Within r²SCAN+rVV10, a surface Rh atom (bonded to 9 Rh, and to Cu of the adsorbate; level with the adsorbate-free surface's top heavy atom; one of 3 alike) beside the adsorbed product of the step Cu(acac)2 → Cu(acac)* + acac* on pristine rhodium (111) substrate (surface coverage 1.01 nm⁻²) (remark: the product may have lower forms) is found to have a smallest bonded Rh–Rh distance of 2.63 angstrom, a length of the longest rhodium–rhodium bond of 2.70 angstrom and a distance from surface Rh to the bonded Cu atom of the adsorbate of 2.52 angstrom.
Within LAK on r²SCAN geometries, an O atom (bonded to 2 Ga; to 3 Ga without the defect; 2.40 Å from the defect) at an O vacancy holding one H (charge -1; as H on metal; the missing O was bonded to 3 Ga; nearest metals Ga at 1.8 Å, Ga at 1.8 Å, Ga at 2.5 Å, Ga at 3.4 Å and Ga at 3.7 Å) in amorphous Ga-Zn oxide (Ga:Zn = 5:1) (remark: such values missed their lab check; a learned potential made the glass; metals trap two of the electrons) is found to have a ¹⁷O NMR quadrupolar coupling parameter C_Q of -5.25 MHz.
Within HSE06 on r²SCAN geometries, an O atom (bonded to 1 In and 3 Zn; 2.87 Å from the defect) at interstitial H (charge -1; as H on metal; nearest metals Ga at 1.7 Å, In at 1.8 Å, Zn at 3.0 Å, In at 3.0 Å and Zn at 3.1 Å) in amorphous In-Ga-Zn oxide (In:Ga:Zn = 2:1:2) (remark: such values missed their lab check; a learned potential made the glass; usually not the lowest form at this charge; includes a lasting rearrangement of the glass) is found to have a ¹⁷O NMR quadrupolar coupling parameter C_Q of -0.92 MHz.
Within r²SCAN+rVV10, the reaction O-SiMeCl2* + NH3 → O-SiMeCl(NH2)* + HCl (co-reactant's ligand exchange; following O-H* + SiMeCl3 → O-SiMeCl2* + HCl; the grafted Si is bonded to one O of the surface) on α-cristobalite SiO2(101) with 4.9 single silanols per nm² (1.63 nm² cell) (remark: this method missed its lab check on barriers) is found to have an intrinsic activation energy (adsorbed state to transition state) of 0.70 eV, an energy of the transition state with respect to the infinitely separated reactants of -0.04 eV, a reverse activation energy from an intermediate of 0.48 eV and an overall activation energy (maximum energy increase from any state to any later state, including desorption) of 0.89 eV.
A Cd dopant on a Ni site in nickel monoaluminide (Pm-3m, cubic) was studied in r2SCAN, where its QTAIM atomic charge q(Cd) equals -1.11 e, its Cd site moment, m(Cd) equals 0 μ_B, its d_min(Cd-Al) equals 2.62 angstrom and its d_min(Cd-Ni) equals 2.86 angstrom.
H-terminated Ge(100)-(2×1), one H per dimer atom, after substituting Br for 0.8 H per nm² (surface area of 1.28 nm² per cell) was studied in rev-vdW-DF2//r²SCAN+rVV10 (remark: r2SCAN+rVV10 missed its lab check on level shifts), where its ΔV_vac relative to the unmodified surface, referenced to the bulk-like potential in the slab interior equals 0.28 eV.
Within RPBE//rev-vdW-DF2, SiHCl2 adsorbed on the I-precovered (5.6 nm⁻²), Si-terminated (112) surface of tetragonal MoSi2 (in-plane cell area 1.24 nm²) (remark: the same calculation in rev-vdW-DF2 missed its lab check on clean surfaces; the surface itself rearranges; the layer rearranges into a higher form than its reference, and a lower one may exist; the search may have missed a lower arrangement of the layer) is found to have a formation energy referenced to gas-phase HCl, SiH4 and H2 of 0.17 eV.
gaseous GaBr3(C2H4) (name: tribromo(ethylene)gallium) was studied in binary-encounter-Bethe (BEB) theory on Hartree-Fock orbitals with an ωB97M-V threshold (remark: this method missed its lab check), where its maximum total electron-impact ionization cross section equals 18.9 Å².
Within G0W0@ωB97X-D3(BJ)//ωB97X-D3(BJ), gaseous WF3Cl3 (name: trichlorotrifluorotungsten) (remark: not checked against measurements) is found to have an ionization energy of occupied level 13, counted from the highest, degenerate levels grouped of 17.3 eV, an ionization energy of occupied level 14, counted from the highest, degenerate levels grouped of 17.7 eV, an ionization energy of occupied level 15, counted from the highest, degenerate levels grouped of 18.7 eV, an ionization energy of occupied level 16, counted from the highest, degenerate levels grouped of 25.7 eV, an ionization energy of occupied level 17, counted from the highest, degenerate levels grouped of 26.2 eV and an ionization energy of occupied level 18, counted from the highest, degenerate levels grouped of 36.8 eV.
Within HSE06 on r²SCAN geometries, a Zn atom (bonded to 4 O and 1 H; to 4 O without the defect; 1.97 Å from the defect) at an O vacancy holding one H (charge +1; as H on metal; the missing O was bonded to 1 In, 1 Ga and 1 Zn; nearest metals Ga at 1.8 Å, Zn at 2.0 Å, In at 2.2 Å, In at 3.3 Å and In at 3.7 Å) in amorphous InGaZnO_x (In/Ga/Zn molar ratio 10/1/1) (remark: such values missed their lab check; a learned potential made the glass; the structure isn't a minimum in HSE06) is found to have a ⁶⁷Zn quadrupolar coupling constant C_Q of 29.0 MHz.
Within r²SCAN+rVV10, a top Al atom (originally bonded to 3 F and 3 O) carrying 1 DME (DME = 1,2-dimethoxyethane) on fluorinated α-Al2O3(0001) with 10.2 F/nm² (1.37 nm² cell of a rebuilt version of the surface) (remark: a state may be metastable; the surface has many rebuilt forms, and lower ones may exist) is found to have a Bader charge of the Al atom of 2.61 e, an overall QTAIM (Bader) charge of the ligands of 0.05 e, a Δz(Al), outward positive of 0.04 angstrom, a shortest bond length between the Al atom and the surface of 1.77 angstrom and a Nb(Al–surface), remaining of 5.
A gain peak (mostly the antisymmetric N-C stretch of CH3 bonded to N) in the infrared difference spectrum (after less before, reacting groups only, field normal to the surface, 20 cm-1 line width) of the step SiMe3(NMe2) → SiMe3* + NMe2* on bare (-111) surface of monoclinic HfO2 (in-plane cell area of 1.3 nm²) was studied in r²SCAN+rVV10 (remark: not checked against measurements; the product may have lower forms), where its IR band strength gained per cell, quoted for a single line with the same peak height equals 1.4 km/mol.
Within r²SCAN on r²SCAN+rVV10 geometries, a surface Zn atom (bonded to 3 O, and to O of the adsorbate; 1.3 Å below the adsorbate-free surface's top heavy atom; one of 2 alike) beside the adsorbed product of the step OH* + tBuOH → OtBu* + H2O on hydroxylated wurtzite ZnO(0001), with 5.6 bridging OH per nm² (coverage 0.92 per nm²) (remark: the slab has an unscreened polarization field; the product may have lower forms) is found to have a ground-state QTAIM charge of Zn of 1.27 e, a q_Bader(Zn) with the core hole (hole charge included) of 1.84 e and an initial-state Zn 2p3/2 CLS range over like atoms (max − min) of 0.07 eV.
Within harmonic transition-state theory on RPBE//rev-vdW-DF2, HI* dissociation into H* and I* on O-precovered, Si-terminated tetragonal WSi2(112) (14.5 O/nm²) (in-plane cell area 1.24 nm²) (remark: the surface itself rearranges; the layer rearranges into a lower form than its reference; the layer has a lower arrangement that the search missed; the barrier may be too high, as the path starts above the reactants' lowest state; the layer rearranges into a higher form than its reference, and a lower one may exist; may include a further rebuilding of the surface) is found to have a common logarithm of the rate constant of the back reaction in s⁻¹ per site, at 300 °C and unit coverages of -11.3.
Within HSE06, a pair made of a Sc dopant on a Zr site and a N dopant on an O site in monoclinic zirconia (P21/c, monoclinic) (charge -1, spin 1/2, on the O site with 4 Zr at a mean 2.21 Å, about C1 symmetry, nucleus: Zr with 6 O at 2.09 to 2.25 Å and 1 N at 2.21 Å, 2.21 Å from the atom with the most spin) (remark: this charge is never the stable one; the isotropic part lacks core polarization) is found to have a b(⁹¹Zr) (axial hf coupling, A∥ = a + 2b) of 0.70 MHz.
detachment of the CCHCHCHCHCH ring from W(cyclo[CCHCHCHCHCH])(C6H6)* on W(110), with the ring and W(C6H6) both remaining adsorbed was studied in rev-vdW-DF2, where its tungsten-carbon distance in the activated complex (bond being broken) equals 3.14 angstrom, its transition-state imaginary-mode wavenumber with immobile slab atoms, sign dropped equals 48 cm⁻¹, its q_Bader(ads) at the TS equals -1.05 e and its ZPE(TS) − ZPE(reactant state) equals 0.06 eV.
P on Si's site in beta-Si3N4 (P63/m) (charge -3, P relaxed off the site, like an interstitial beside a vacancy) was studied in r2SCAN, where its minimum phosphorus–nitrogen separation within the combined coordination environment of P and its starting site equals 1.78 angstrom, its radial force constant for the shortest P–N contact (counting N atoms neighbouring P or its unrelaxed site) equals 10.9 eV/Å², its phosphorus–nitrogen separation (2nd closest N atom neighbouring P or its initial position) equals 1.79 angstrom, its spring constant for stretching between phosphorus and the 2nd closest nitrogen atom adjacent to it or to its initial position equals 13.2 eV/Å², its minimum phosphorus–silicon separation within the combined coordination environment of P and its starting site equals 2.22 angstrom and its radial force constant for the shortest P–Si contact (counting Si atoms neighbouring P or its unrelaxed site) equals 8.5 eV/Å².
the elementary step SiClI3* + * → SiI3* + Cl* on Mo5Si3(110) with Si termination was studied in r²SCAN+rVV10//rev-vdW-DF2 (remark: not checked against measurements), where its ΔEr (each adsorbed species calculated separately) equals -0.22 eV.
Within rev-vdW-DF2//r²SCAN+rVV10, the reaction NH2* → NH* + H* (ligand's decomposition on a metal; following NH3 → NH2* + H) on clean iridium (111) surface (A = 1.02 nm² per surface cell) (remark: not checked against measurements) is found to have a reaction barrier of 1.10 eV and a ΔE‡_rev of 1.12 eV.
Within HSE06, P on Si's site with added H near the interface of SiO2 on Si0.75Ge0.25(001) strained to Si (3.5 Å into the Si0.75Ge0.25 from interface 1) (remark: one site in one model; the passivant doesn't stay bonded at the defect; not checked against measurements) is found to have a ΔE_rxn for passivation at EF = (EC + EV)/2 of Si0.75Ge0.25 (molecular H2 reservoir, negative = exothermic) of 0.92 eV.
Within r²SCAN with semicore states, an In atom (bonded to 5 O at 2.07 to 2.28 Å) in a-In-Zn-O (cation ratio In:Zn = 1:5) (defect-free, melt-quenched sample 4) (remark: such values missed their lab check, which had only other elements; a learned potential made the glass; the sign means little, as η is near 1) is found to have a ¹¹⁵In C_Q of -107 MHz.
An O atom (bonded to 2 In, 1 Ga and 1 Zn; to 2 In and 1 Ga without the defect; 1.76 Å from the defect) at an O vacancy holding one H (charge -1; as H on metal; the missing O was bonded to 2 In, 1 Ga and 1 Zn; nearest metals Zn at 2.0 Å, In at 2.2 Å, In at 2.3 Å, Ga at 2.5 Å and Ga at 3.3 Å) in amorphous InGaZnO_x (In/Ga/Zn molar ratio 4/1/1) was studied in r2SCAN (remark: such values missed their lab check; a learned potential made the glass; it may ionize in a larger cell; metals trap two of the electrons, and in HSE06 such forms are almost never as stable as charge +1), where its ¹⁷O NMR quadrupolar coupling parameter C_Q equals -2.42 MHz and its quadrupolar asymmetry parameter ηQ equals 0.47.
Mo_6 cluster on the clean m-WO3(001) surface (no chemical reaction with the support) was studied in PBEsol (remark: the same calculation in r2SCAN+rVV10 missed its lab check; may include a change of the surface itself; an atom lies within the surface; the flat form isn't level), where its flat-lying to heaped or upright conversion energy equals -1.64 eV.
The band of the antisymmetric N-C stretch of CH3 bonded to N (the higher in wavenumber of 2 such; 2 modes per cell) at the reacting site after the step N-H* + Hf(NMe2)4 → N-Hf(NMe2)3* + HNMe2 on AlN(10-10) passivated with one NH2 group on every outermost Al and one H atom on every outermost N (in-plane cell area of 0.9 nm²) was studied in PBEsol (remark: the product may have lower forms), where its mean length of the bonds involved in the stretch equals 1.443 angstrom.
Within HSE06 on r²SCAN+rVV10 geometries, Ti-substituted HfO2 (monoclinic, P21/c) with a Ti cation fraction of 12.5% (epitaxially strained to the (111) plane of the polar phase at 0% biaxial strain, in its own lowest-energy orientation, single Hf28Ti4O64 SQS) (remark: not checked against measurements; the monoclinic phase is strongly distorted) is found to have a film energy relative to the polar orthorhombic phase (Pca2_1) film of -19.3 meV per formula unit.
Pd in place of one Al atom in the top plane of the Al/Co-terminated CoAl(110) surface was studied in rev-vdW-DF2 (remark: this method missed its lab check on pure metals), where its E_sub (Pd replacing Al, solid Pd and Al as references) equals 1.51 eV and its ΔE_seg (this site minus the equivalent site at 4.1 Å depth) equals -0.58 eV.
Br on S's site in 3R-MoS2 (R3m) (on the 3a site with 3 Mo neighbours at a mean 2.40 Å) was studied in r²SCAN+rVV10, where its closest bromine–molybdenum distance, charge state 0 equals 2.61 angstrom, its magnitude of the Br displacement from its lattice site for defect charge 0 equals 0.31 angstrom, its closest bromine–molybdenum distance, charge state -1 equals 2.69 angstrom and its magnitude of the Br displacement from its lattice site for defect charge -1 equals 0.35 angstrom.
antipolar orthorhombic (Pbca) HfO2 with Ho on 12.5% of the cation sites and compensating vacancies on 3.12% of the O sites (stress-free, one quasi-random Hf28Ho4O62 cell) was studied in LDA (remark: not checked against measurements), where its pseudocubic short-axis length equals 4.997 angstrom, its second-longest pseudocubic lattice parameter equals 5.060 angstrom and its max(apc, bpc, cpc) equals 5.195 angstrom.
Within r²SCAN+rVV10, non-polar orthorhombic (Pbcn) Hf0.75Zr0.25O2 with Ti on 3.12% of the cation sites (stress-free, one quasi-random Hf23Zr8TiO64 cell) (remark: not checked against measurements) is found to have a total energy relative to the ferroelectric orthorhombic phase (Pca21) of 66.4 meV per formula unit.
an O vacancy near the interface of amorphous ZrO2 on amorphous SiO2 (2.7 Å into the amorphous SiO2 from interface 2, at a site bonded to 2 Si) was studied in HISS (remark: one site in one model; not converged with the cell's size; the same calculation in HSE06 missed its lab check), where its +2/0 trap level above the valence band edge of amorphous ZrO2 equals 3.57 eV.
Within HSE06 on r²SCAN geometries, an O atom (bonded to 4 Zn; 2.99 Å from the defect) at an O vacancy (charge +2; the missing O was bonded to 4 Zn; nearest metals Zn at 2.1 Å, Zn at 2.6 Å, Zn at 2.7 Å, Zn at 2.8 Å and Zn at 3.4 Å) in a-Ga-Zn-O (cation ratio Ga:Zn = 1:5) (remark: such values missed their lab check; a learned potential made the glass; the sign means little, as η is near 1) is found to have a ¹⁷O NMR quadrupolar coupling parameter C_Q of -1.44 MHz.
Within optB86b-vdW on r²SCAN geometries, Os migration by the vacancy mechanism in Ti3SiC2 (P63/mmc) (on Si's site, paired with a vacancy of Si) (remark: the same calculation in r2SCAN missed its lab check) is found to have an activation energy of diffusion at a fixed vacancy concentration of 0.70 eV.